Simulation summary

Formula, Space group, Case, Functional, Remark, Energy of substitution [eV]
Ti4N2AsSb, P-6m2, "Si substituting for As, 1 in 4", LDA, doubtful: it includes the strain energy of another functional's geometry, 0.86
Mn2FeAl3 intermetallic, P4/mmm, "Tl substituting for Al (13-fold site), 1 in 12", SevenNet-l3i5 (machine-learned potential), -, 2.78
zirconium copper aluminum silicide Zr3CuAl3Si2, P31m, "In substituting for Al, 1 in 9", N12, doubtful: it includes the strain energy of another functional's geometry, 0.93
silver indium selenide AgInSe2, R-3m, "Ga substituting for In, 1 in 7", MACE-MPA-0 (machine-learned potential), -, 0.28
CdI2-type SiS2, -, "Rh substituting for Si, 1 in 9", r2SCAN, doubtful: it includes the strain energy of another functional's geometry, 0.44
palladium boride Pd3B, Pnma, "Pt substituting for Pd (13-fold site), 1 in 24", r2SCAN+SOC, doubtful: it includes the strain energy of another functional's geometry, 0.00
filled skutterudite SrRu4Sb12, -, "Ge substituting for Sb, 1 in 24", MACE-MPA-0 (machine-learned potential), -, 0.53
platinum bismuth selenide PtBiSe, P2_13, "W substituting for Bi, 1 in 8", HSE06, -, 3.12
Rb2K2CdP2, R-3m, "Sr substituting for Rb, 1 in 8", PBEsol, -, -0.32
L12 TiPt3, Pm-3m, "As substituting for Pt, 1 in 24", r2SCAN+rVV10, -, 2.68
B4PAs2Sb, Cm, "S substituting for As (site 1 of 2), 1 in 12", PBEsol, -, 1.22
In5NAs3Sb, R3m, "Te substituting for Sb, 1 in 4", r2SCAN+SOC, doubtful: it includes the strain energy of another functional's geometry, -0.50
enargite-type Cu3SbS4, -, "Be substituting for Cu (site 2 of 2), 1 in 12", r2SCAN+SOC, doubtful: it includes the strain energy of another functional's geometry, -1.13
Sr2Pt4Ga3Sn intermetallic, P-4m2, "Cd substituting for Sn, 1 in 4", MACE-MPA-0 (machine-learned potential), -, 0.51
gallium aluminum phosphide GaAl2P3, P3m1, "B substituting for Ga (site 2 of 2), 1 in 8", r2SCAN+D3(BJ), -, 1.56
2H-WSe2, -, "Ni substituting for W, 1 in 18", HSE06+D3(BJ), -, 3.83
Mo3Co3Al2 intermetallic, R32, "Si substituting for Al, 1 in 8", HSE06, doubtful: it includes the strain energy of another functional's geometry, 0.08
Zr5NbCN5, P4/mmm, "Sb substituting for Nb, 1 in 4", r2SCAN, -, 5.50
Y4Ru3Rh intermetallic, P4/mmm, "Ag substituting for Ru (site 2 of 3), 1 in 12", r2SCAN, -, -0.51
Cu4Zn5 intermetallic, I4/mmm, "Hg substituting for Zn (next to 6 Cu and 6 Zn), 1 in 15", MACE-MPA-0 (machine-learned potential), -, 0.79
LiH2OCl, Pmma, "N substituting for O, 1 in 8", HSE06, doubtful: it includes the strain energy of another functional's geometry, 4.47
FeGa intermetallic, R-3m, "Cu substituting for Fe (site 1 of 3), 1 in 13", PBEsol, -, 0.69
cristobalite-type GeO2, P4_12_12, "Pd substituting for Ge, 1 in 8", HSE06, -, 7.15
HgZn7S7Te, Pm, "In substituting for Zn (site 7 of 7), 1 in 14", rMS-RPBEl, doubtful: it includes the strain energy of another functional's geometry, 1.66